When Zn₃Cr₃O₈ (space group R-3m, No. 166) is calculated with r²SCAN+U, the magnetization M is 0.57 Bohr magnetons per atom. When Rh₃Pd₂ (space group R-3m, No. 166) is calculated with r²SCAN+rVV10, the transport spin polarization (negative if minority spins dominate) is 0.00 %, the root-mean-square Fermi speed ⟨v_F²⟩^(1/2) is 4.53 10⁵ m/s, the lowest plasma frequency ωp along any direction is 5.81 eV, the ρ × λ is 5.4 10⁻¹⁶ Ω m², the (ρλ)_min (best transport axis) is 4.6 10⁻¹⁶ Ω m² and the ρ × λ (worst-case axis) is 8.1 10⁻¹⁶ Ω m². We ran DFT-r2SCAN on LaMnPN (space group P4/nmm, No. 129) and found that its K0 is 48 GPa. When AgZn₂InTe₄ (space group I-42m, No. 121) (temperature: 300, grain: 20) is calculated with r²SCAN+rVV10, the c-axis lattice thermal conductivity at room temperature from the Boltzmann transport equation with r2SCAN is 3.34 W m⁻¹ K⁻¹. We ran r²SCAN+U on BaSr₂Y₂Cu₂PtO₁₀ (space group C2/m, No. 12) (temperature: 300, grain: 50) and found that its r2SCAN+U BTE 4ph share of heat-carrying phonon scattering at room temperature is 22.3 %, its phonon mean free path at 50% cumulative lattice thermal conductivity at room temperature (BTE, r2SCAN+U) is 2.2 nm and its fraction of bulk lattice thermal conductivity retained at a grain size of 50 nm (300 K, r2SCAN+U) is 87.3 %. We ran PET-MAD, in a cluster expansion on structures that the potential relaxed and DFT didn't on Sc₂AsTe (space group P6₃/mmc, No. 194) (pair: As Te) and found that its order–disorder transition temperature from an MLIP-based cluster expansion is 2660 K, its cluster-expansion antisite content at 1000 K based on a machine-learning force field is 1.1 % and its cluster-expansion ordering energy based on a machine-learned interatomic potential is 79 meV per atom. When a (010)-oriented surface of Al₁₇O₂₁N₃ (space group P1, No. 1) is calculated with DFT-r2SCAN, the γ_surf is 1.70 J/m². We ran DFT-r2SCAN on NaSc₂S₃ (space group P6₃/mmc, No. 194) and found that its volume is 19.3 Å³/atom. When Sc₂HfSe₄ (space group C2/m, No. 12) is calculated with DFT-r2SCAN, the magnetization M is 0.00 Bohr magnetons per atom. When GaAlSb2 (space group I-42d) is calculated with r²SCAN's bands fitted to HSE06's (with spin-orbit coupling), the Eg of the adopted band structure in HSE06 with spin-orbit interaction is 1.23 eV. We ran G0W0@r²SCAN on WC-type ZrTe and found that its excited-electron lifetime at 2 eV from one-shot GW is 7.0 fs, its inelastic mean free path (IMFP) of 2 eV electrons from G₀W₀ is 3.0 nm, its inelastic mean free path (IMFP) of 5 eV electrons from G₀W₀ is 1.0 nm, its G0W0 quasiparticle lifetime of holes 2 eV below the Fermi level is 7.4 fs and its G0W0 hole inelastic mean free path at 2 eV is 2.97 nm. We ran DFT (LDA) on TaNb2Au (space group Cmmm) and found that its K0 is 208 GPa. When Mg₃In₂S₆ (space group C2/m, No. 12) is calculated with DD-r²SCANH with spin-orbit coupling, the calculated band-gap energy is 2.72 eV. When KGa₃ (space group I-4m2, No. 119) is calculated with DFT-r2SCAN, the density is 4.33 g/cm3, the energy above the convex hull of competing phases is -10 meV per atom and the E_coh is 2.57 eV atom⁻¹. We ran AMSET (on r²SCAN's bands) on InVO₄ (space group Cmcm, No. 63) and found that its electron mobility (μe) in the PD is 3.8 cm²/Vs and its hole mobility in the photodiode is 8.2 cm²/Vs. We ran r²SCAN+rVV10 on Bi₃InS₆ (space group R3m, No. 160) and found that its density is 6.16 g/cm3, its energy above the convex hull of competing phases is 42 meV per atom and its E_coh is 3.35 eV atom⁻¹.